Calculations on Ag4Au4Ga2Sb (C2/m) with DFT (PBEsol) yield a mean distance from Au to its 8 nearest neighbours of 2.841 Å and a mean distance from Ag to its 8 nearest neighbours of 2.879 Å.